First-principles data

Within r2SCAN ΔSCF on r2SCAN+rVV10 geometries, a surface Ru atom (bonded to 9 Ru, and to C and Ga of the adsorbate; 0.1 Å above the adsorbate-free surface's top heavy atom; one of 3 alike) beside intact adsorbed GaMe3 on bare Ru(0001) slab (coverage 0.99 per nm²) (remark: its lab check passed, but had no case like this; at best metastable, as a reacted form is lower) is found to have a Ru 3d5/2 core-level binding energy (CLBE, Fermi-level reference, aligned to one measured peak) of 279.71 eV, a Ru 3d5/2 binding energy shift relative to the substrate peak of -0.29 eV, a Ru 3d5/2 initial-state shift vs. the substrate line of -0.24 eV and a Ru 3d5/2 final-state shift vs. the substrate line of -0.05 eV.